Compound	Symmetry	Case	measured	Method	Remark	Result
MgPb2S2Se	P-3m1, #164	-	-	r²SCAN	-	directional harmonic mean hole mass ⟨1/mh*⟩⁻¹ 0.256 m_0
Ca2NbN3	C2/c, #15	-	-	MS1	-	directional harmonic mean hole mass ⟨1/mh*⟩⁻¹ 0.582 m_0
β-InSe	P6_3/mmc, #194	atomically thin sheet, thickness of 2 layers	-	r2SCAN+rVV10	-	directional harmonic mean hole mass ⟨1/mh*⟩⁻¹ 2.969 m_0
InGa3Se3S	Pm	-	-	r2SCAN+D4+SOC	-	directional harmonic mean hole mass ⟨1/mh*⟩⁻¹ 0.367 m_0
Cu3Sc3SiSe8	P-4, #81	-	-	GGA-PBEsol	doubtful	directional harmonic mean hole mass ⟨1/mh*⟩⁻¹ 2.342 m_0
MgMnBr6	P-1	-	-	GGA-PBEsol	doubtful: it relaxed to a cell whose proportions differ from the given one's by over 8%	directional harmonic mean hole mass ⟨1/mh*⟩⁻¹ 0.622 m_0; largest atomic spin magnetic moment 2.840 μB
Fr2PoCl4Br2	I4/mmm, #139	-	-	GGA-PBEsol	-	directional harmonic mean hole mass ⟨1/mh*⟩⁻¹ 1.921 m_0; G_VRH 5.83 GPa; VRH-averaged elastic modulus E 14.79 GPa; c11 19.10 GPa; c12 5.29 GPa
MgCd2ZnTe2S2	Cmm2, #35	-	-	GGA-PBEsol	-	directional harmonic mean hole mass ⟨1/mh*⟩⁻¹ 0.251 m_0; mixing energy relative to MgCd2ZnTe4 and MgCd2ZnS4 in the P-42m structure 44.59 meV/atom
BaAs2P	C2/m, #12	-	-	r²SCAN	-	directional harmonic mean hole mass ⟨1/mh*⟩⁻¹ 0.578 m_0
Pb4O2SBr2	C2/m, #12	-	-	r²SCAN	-	directional harmonic mean hole mass ⟨1/mh*⟩⁻¹ 1.411 m_0
Ca4Pb6As6O24BrCl	P-3, #147	-	-	LDA	doubtful	directional harmonic mean hole mass ⟨1/mh*⟩⁻¹ 1.359 m_0
Na2AgAuPb2Se4	P-1, #2	-	-	r²SCAN	-	directional harmonic mean hole mass ⟨1/mh*⟩⁻¹ 0.528 m_0; mixing energy relative to NaAuPbSe2 and NaAgPbSe2 in the P2/c structure -2.706 meV/atom
ordered Hf0.25Zr0.75Se2	R-3m, #166	atomically thin sheet, thickness of 3 layers	-	GAM	-	directional harmonic mean hole mass ⟨1/mh*⟩⁻¹ 0.190 m_0
LaTlSSe	R3m, #160	-	-	r²SCAN	-	directional harmonic mean hole mass ⟨1/mh*⟩⁻¹ 0.403 m_0
Al3BAs3P	Cm, #8	-	-	r²SCAN	-	directional harmonic mean hole mass ⟨1/mh*⟩⁻¹ 0.249 m_0; G_VRH 56.26 GPa; VRH-averaged elastic modulus E 139.4 GPa; mixing energy relative to Al3BAs4 and Al3BP4 in the Cm structure -13.72 meV/atom; VRH Poisson's ratio 0.239; calculated Vickers hardness (empirical relation) 8.495 GPa
Ca4PBr5	C2/m, #12	-	-	GGA-PBEsol	doubtful	directional harmonic mean hole mass ⟨1/mh*⟩⁻¹ 0.788 m_0
KScSeS	C2/m, #12	-	-	r²SCAN	-	directional harmonic mean hole mass ⟨1/mh*⟩⁻¹ 0.458 m_0; G_VRH 31.40 GPa; VRH-averaged elastic modulus E 77.51 GPa; VRH Poisson's ratio 0.234; aggregate compressional wave velocity VP 5.238 km s⁻¹; aggregate shear-wave velocity VS 3.085 km s⁻¹
ordered Hf0.2Zr0.8Se2	C2/m, #12	atomically thin sheet, 1-layer-thick film	-	rVV10	-	directional harmonic mean hole mass ⟨1/mh*⟩⁻¹ 0.181 m_0
TlCl2Br	Cm, #8	-	-	HISS+SOC	doubtful	directional harmonic mean hole mass ⟨1/mh*⟩⁻¹ 1.680 m_0
Zn2SnGeAs4	I-4, #82	-	-	r2SCAN+D3(BJ)	-	directional harmonic mean hole mass ⟨1/mh*⟩⁻¹ 0.092 m_0
B4PAs2Sb	Cm, #8	-	-	GGA-PBEsol	-	directional harmonic mean hole mass ⟨1/mh*⟩⁻¹ 0.250 m_0; G_VRH 121.5 GPa; VRH-averaged elastic modulus E 280.9 GPa; VRH Poisson's ratio 0.156; calculated Vickers hardness (empirical relation) 18.35 GPa
Se	C222_1, #20	-	Se (trigonal, P3121): hole mass = 1.4 m_e (density-of-states)	rev-vdW-DF2	-	directional harmonic mean hole mass ⟨1/mh*⟩⁻¹ 0.770 m_0
W3Mo2S5Se5	Cm	sheet, 2 layers	-	rVV10	-	directional harmonic mean hole mass ⟨1/mh*⟩⁻¹ 1.111 m_0
HfS2	R-3m	sheet, 3 layers	-	LDA	-	directional harmonic mean hole mass ⟨1/mh*⟩⁻¹ 0.232 m_0